{"compound": "reduced-density amorphous InGaZnO4 (ρ = 5.24 g cm⁻³)", "system": "In atom (with a share of the trapped electrons; neighbours O at 2.09, 2.17, 2.23 and 2.46 Å; nearest metal In at 2.96 Å; 2.99 Å from the defect) at interstitial H (charge -1; as a hydroxyl; nearest metals Ga at 2.5 Å, In at 2.6 Å, Zn at 2.8 Å, In at 3.0 Å and In at 3.1 Å)", "method": "r2SCAN", "remark": "a learned potential made the glass; metals trap two of the electrons, and in HSE06 such forms are almost never as stable as charge +1", "change in s-orbital occupation in the atomic sphere relative to the same atom in the defect-free structure": 0.07}